First-principles data

MgHfPt2Sb2 in I-42d, (110) surface, 4.5 Å film by PBEsol → IP 4.20 eV